Calculated properties

r2SCAN+rVV10 run on In4Se3S2 (No. 12) finished: mean vibrational wavenumber of the In sublattice = 101 1/cm, mean vibrational wavenumber of the Se sublattice = 122 1/cm, mean vibrational wavenumber of the S sublattice = 210 1/cm